Mn replacing Si at the coincidence heterointerface of the tetragonal polymorph of MoSi2, (110) face, and the Ta-terminated (0001) face of WC-prototype TaN, most stable site, one solute atom per 0.71 nm², matched at 4:9 surface cells, rotated by 0.1°, TaN strained by 2.8% and 2.5% by r2SCAN (remark: an idealized interface, with no sites tried inside the TaN) → shortest Mn-Si distance from the solute 2.47 Å, shortest Mn-Mo distance from the solute 2.70 Å, shortest Mn-Ta distance from the solute 2.71 Å, Q_Bader(Mn solute) 0.30 e, Hirshfeld-projected local moment on the Mn impurity atom 3.29 μ_B, volume of the Voronoi polyhedron around the Mn solute 14.4 Å3